Simulation summary

* alpha-Al₂O₃, Al-site Tc, charge -1, spin 1/2, about C3 symmetry, nucleus: O with 3 Al at 1.81 to 1.98 Å and 1 Tc at 2.10 Å, 2.1 Å from the atom with the most spin, mean of 3 alike: DD-PBE0 on HSE06 geometries isotropic ¹⁷O hyperfine constant A_iso -0.27 MHz, anisotropic part b of the ¹⁷O hyperfine interaction (A∥ = a_iso + 2b) -3.23 MHz, C_Q(¹⁷O) 2.46 MHz, N↑ − N↓ in the atom's Voronoi cell 0.022 electrons
* tetragonal Hf₀.₅Zr₀.₅O₂ in P42/nmc with Al at 6.25% and Gd at 6.25% of the cation sites and O vacancies at 3.12% of the O sites for charge neutrality, 0 GPa, Hf₁₄Zr₁₄Al₂Gd₂O₆₂ quasirandom supercell, single configuration: r²SCAN+rVV10 (remark: this method missed its lab check; the tetragonal cell is distorted, and is tetragonal only on average) ΔE relative to the polar Pca2_1 phase -55.8 meV per formula unit
* NbC (Fm-3m), dissolved Sn, rich limits set by the pure elements or spontaneous vacancies, ignoring other compounds: r2SCAN (remark: not checked against measurements; this route is in doubt) equilibrium interstitial diffusion activation energy Q in the Nb-rich limit, measured from its lowest-energy site 11.01 eV, equilibrium interstitial diffusion activation energy Q in the C-rich limit, measured from its lowest-energy site 11.07 eV
* β-PbF₂ (111) facet, reaction Pb(HCOO)2* → Pb vacancy + Pb(HCOO)2(g) at a top Pb atom (originally bonded to 7 F), surface unit cell of 1.35 nm²: rev-vdW-DF2//r²SCAN+rVV10 (remark: not checked against measurements; may include a rearrangement of the surface; the vacancy's form may be peculiar to r2SCAN+rVV10) ΔE_des of the etch product 2.22 eV